borophosphosilicate glass (Si28B6P4O75, B:P:Si = 3:2:14), one Kr atom, deepest energy well in a single cell, centered 3.06 Å from the closest atom of the undisturbed matrix, with a closest contact of 3.18 Å between Kr and O by r2SCAN+rVV10 (remark: not checked against measurements; the glass is a bond-switching model) → incorporation energy relative to the isolated gas species (negative if bound) -0.27 eV, vibrational zero-point contribution to the solution energy E_sol 0.01 eV
amorphous In-Ga-Zn oxide (In:Ga:Zn = 1:2:1), O atom (bonded to 1 In and 3 Ga; 3.86 Å from the defect) at interstitial H (charge -1; as H on metal; nearest metals Zn at 1.7 Å, Ga at 1.9 Å, Ga at 2.5 Å, Ga at 2.8 Å and Zn at 3.1 Å) by LAK on r2SCAN geometries (remark: such values missed their lab check; a learned potential made the glass; usually not the lowest form at this charge; includes a lasting rearrangement of the glass) → ¹⁷O quadrupolar coupling constant C_Q 2.75 MHz
P at the Σ3 (112)[1-10] coherent twin boundary in bcc Mo, substitutional at Mo site, 8.22 solute atoms/nm² by r²SCAN (remark: the solute changed the boundary's structure) → minimum P-Mo distance 2.51 Å, minimum P–P separation 2.73 Å, q_Bader(P solute) -0.82 e, solute-induced expansion normal to the boundary (relative to the clean boundary) -0.36 Å
free-standing (111) slab of cubic (Fm-3m) ZrO2 with 5 cation layers, H2O coverage of 4 per 45 Å² on each side by r2SCAN+rVV10 (remark: not checked against measurements; the film left that phase as it relaxed, and what it became depends on the search) → cation interlayer distance d_1,2, counted from the surface and averaged over the two sides of the slab 3.058 Å, cation interlayer distance d_2,3, counted from the surface and averaged over the two sides of the slab 3.027 Å